DFT results

r2SCAN+rVV10 gives non-crystalline 60ZnO·40SnO$_2$ (remark: a learned potential made the glass) a Cahill-Pohl minimum thermal conductivity at 300 K of 0.97 W/(m K), a Cahill-Pohl minimum thermal conductivity at high temperature of 1.1 W/(m K), a longitudinal speed of sound of 5.19 km/s and a transverse speed of sound of 2.61 km/s.